{"compound": "clean W(110) surface", "system": "reaction [C2H3O2]* + Hf(MeCp)2Me2 → Me* + [C2H3O2]Hf(MeCp)2Me* (Hf(MeCp)2Me2 = dimethylbis(methylcyclopentadienyl)hafnium) at a full inhibitor layer of acetic acid (bound by AcOH → C2H3O2* + ½ H2; 7.4 per nm²), 1.48 nm² cell", "method": "rev-vdW-DF2//r2SCAN+rVV10", "remark": "not checked against measurements; from a constrained structure, not a true saddle", "transition-state energy (relative to the separated reactants) [eV]": 6.85}